DFT results

## carbon (C) (Fd-3m), compressed along the [110] axis, cell otherwise free to relax
DFT (r2SCAN) results
C–C distance for the most elongated neighbor pair under 10% compressive strain: 1.538 angstrom
C–C distance for the most elongated neighbor pair under 12% compressive strain: 1.536 angstrom
C–C distance for the most elongated neighbor pair under 14% compressive strain: 1.534 angstrom
C–C distance for the most elongated neighbor pair under 16% compressive strain: 1.531 angstrom
C–C distance for the most elongated neighbor pair under 18% compressive strain: 1.528 angstrom
C–C distance for the most elongated neighbor pair under 20% compressive strain: 1.525 angstrom